Simulation summary

| Formula | Symmetry | System | Functional | Remark | Surface energy γ [J m⁻²] |
|---|---|---|---|---|---|
| Mg2Cd3STe4 | R3m | (11-20) surface, 8.9 Å film | rSCAN | doubtful: it includes the strain energy of another functional's geometry | 0.26 |